Calculations on the etch step *Al + *OH + HF(g) → *Al-F + H2O(g) (HF turning OH into H2O) on AlN(0001), with OH on three in four of the top Al atoms and H2O on the rest (1.00 nm² cell) with HSE06-D3(BJ)//r2SCAN+rVV10 (remark: not checked against measurements; other bonds change too; the polar slab has an unscreened field; the surface is metastable, as it has a lower form) yield an activation energy E_a, referenced to the adsorbed state of 0.61 eV.
Calculations on the reaction MoO2Cl2 → MoO2Cl* + Cl* on a-TiO2 with an OH site density of 4.1 sites/nm² (surface cell area 1.46 nm²) with optB88-vdW//r2SCAN+rVV10 (remark: r2SCAN+rVV10 missed its lab check on barriers; one patch of a glass that a learned potential made) yield an activation energy E_a referenced to the adsorbed state of 0.44 eV and a ΔE‡ relative to the separated reactants of -0.82 eV.
With rev-vdW-DF2//r2SCAN+rVV10, we obtain for the etch step (*Si)GeHCl2 → *SiH + GeCl2(g) (GeCl2 leaving) on slab of Si(111) whose top-layer atoms are each capped with one H (cell area 1.15 nm²) (remark: r2SCAN+rVV10 missed its lab check on barriers) a reaction barrier height of 1.44 eV and a reverse activation barrier with respect to the adsorbed final state of 1.13 eV.
With HSE06-D3(BJ)//r2SCAN+rVV10, we obtain for the reaction C4H10O3P* + H2 → BuPO3H2 + H* at a full inhibitor layer of butylphosphonic acid (bound by BuPO3H2 + OH* → PC4H10O3* + H2O; 5.4 per nm²) on a-Al2O3 with an OH site density of 7.2 sites/nm² (surface cell area 1.11 nm²) (remark: r2SCAN+rVV10 missed its lab check on layers' densities and losses; a higher saddle may lie on the way; one patch of a glass that a learned potential made; the reference surface relaxed to a lower form; the slab has a lower form) an activation energy E_a referenced to the adsorbed state of 1.93 eV and a ΔE‡ relative to the separated reactants of 1.83 eV.
With HSE06-D3(BJ)//r2SCAN+rVV10, we obtain for the etch step Cl2(g) → Cl (on a further Ge) + Cl (on a further Si), with the surface's Ge-Si parted (the first reaction of Cl2 near the Ge-Si dimer bond of (*Si)2(*SiH)GeH) on (100)-(2×1) Si0.5Ge0.5 with one H on each dimer atom (Ge site, starting bonds (Å): H 1.54, Si 2.40, Si 2.41, Si 2.44, cell 1.22 nm²) (remark: r2SCAN+rVV10 missed its lab check on barriers; another bond may react more easily; one random arrangement of the alloy) an activation energy E_a, referenced to the adsorbed state of 0.51 eV, a saddle-point energy relative to the separated reactants of 0.25 eV, a reverse barrier of 3.49 eV and an effective activation energy E_a,eff (largest uphill climb from any state to a later one) of 0.51 eV.
With rev-vdW-DF2//r2SCAN+rVV10, we obtain for the reaction O-H* + WCl5 → O-WCl4* + HCl on a-SiO2 with an OH site density of 4.1 sites/nm² (surface cell area 1.45 nm²) (remark: r2SCAN+rVV10 missed its lab check on barriers; a lower path may exist; one patch of a glass that a learned potential made; the saddle may be that of another motion; the slab has a lower form) an activation energy E_a referenced to the adsorbed state of 0.63 eV and a ΔE‡ relative to the separated reactants of -0.36 eV.
With r2SCAN+rVV10, we obtain for the reaction N-H* + TaCl5 → N-TaCl4* + HCl on amorphous Si3N4 with 4.3 NH2 and 4.3 NH per 100 Å² of surface (surface cell area 1.16 nm²) (remark: this method missed its lab check on barriers; includes a surface proton's move; its edge-sharing tetrahedra may be unusually reactive; one patch of a glass that a learned potential made; the slab has a lower form) an activation energy E_a referenced to the adsorbed state of 0.95 eV.
With r2SCAN+rVV10, we obtain for the reaction Si2H6(g) → Si2H5* + H* (dissociative adsorption) at the two atoms of one dimer (bare Ge and bare Ge) on biaxially strained (+1.5%) clean Ge(001)-(2×1) (2.64 nm² supercell) (remark: this method missed its lab check on barriers) an E_a (relative to the adsorbed state) of 0.46 eV, a ΔE_TS with reactants at infinite separation as reference of -0.09 eV, a reverse barrier of 1.71 eV and a maximum uphill energy along the reaction pathway, from any state to any later one of 0.46 eV.
Calculations on the reaction BuSH → SH* + C4H9* (BuSH = butanethiol) on clean Cu(100) (surface cell area 1.01 nm²) with optB88-vdW//r2SCAN+rVV10 (remark: r2SCAN+rVV10 missed its lab check on barriers) yield an activation energy E_a referenced to the adsorbed state of 1.00 eV and a ΔE‡ relative to the separated reactants of -0.09 eV.
With optB88-vdW//r2SCAN+rVV10, we obtain for the reaction InCp → C5H4In* + H* (by C-H scission, with the H going to the surface's N; InCp = (cyclopentadienyl)indium) on clean TiN(100) surface (surface cell area 1.16 nm²) (remark: r2SCAN+rVV10 missed its lab check on barriers; its electronic state is in doubt) an activation energy E_a referenced to the adsorbed state of 1.27 eV and a ΔE‡ relative to the separated reactants of 0.49 eV.
With r2SCAN+rVV10, we obtain for the reaction Hf-O + H2O → Hf-OH + H-O of one molecule with one Hf-O bond in HfSiO4 (amorphous) (single representative site, r(Hf–O) = 2.24 Å, 6 O on the attacked Hf, 1 Si + 2 Hf on the leaving O, angles to the bond 104°/127°) (remark: barely checked against measurements; a learned potential made the glass; other bonds change too; probably about 0.2 eV too low, to judge by coupled cluster on molecules; the search is unsure in glasses with a metal; includes the molecule's move from another atom, where it may react more easily; the attacked bond doesn't fully break) an energy barrier relative to the most stable pre-reaction complex at the bond of 1.14 eV.